Computed values

crystal	space group	system	method	remark	formation energy [eV]
Ga3CuIr4	I4/mmm	neutral Cu on the Ga site (8-fold site), 32-atom cell, chemical potentials of the pure elements	r2SCAN+D3(BJ)-ATM	-	1.77
Ge5C	P-3m1	neutral C vacancy, 36-atom cell, Ge-rich	DFT-LDA	doubtful: it includes the strain energy of another functional's geometry	0.59
CuNi4Y2As3	P-4m2	neutral native Y interstitial, 30-atom cell, chemical potentials of the pure elements	PET-OMat-S (machine-learned potential)	-	3.15
In3GaAl3N7	R3m	neutral In vacancy (site 3 of 3), 42-atom cell, from the pure elements	BEEF-vdW	doubtful: it includes the strain energy of another functional's geometry	5.08
VSn3S6Se2	Cm	neutral Se-on-Sn antisite (next to 4 S and 2 Se), 24-atom cell, from the pure elements	GGA-PBEsol	-	1.45
AlGa2Te3	C2/m	neutral Te monovacancy (next to 3 Ga), 36-atom cell, chemical potentials of the pure elements	SevenNet-0+D3(BJ) (machine-learned potential)	-	1.64
NbMo15	Pm-3m	neutral Mo vacancy (site 4 of 4), 32-atom cell, Nb-rich	BEEF-vdW	doubtful: it includes the strain energy of another functional's geometry	2.89
Ta2PtSe6	-	neutral Ta monovacancy in a sheet, 27-atom cell, chemical potentials of the pure elements	r²SCAN	-	5.42